DFT results

AlInN₂ (Pmm2) by PET-OMAD-S (machine-learned potential) (remark: without LO-TO splitting) -> highest zone-center phonon frequency 721 cm-1
IrPS (P213), +3.6% uniaxial strain along [001], other dimensions held by DFT (r2SCAN) (remark: without LO-TO splitting) -> highest zone-center phonon frequency 459 cm-1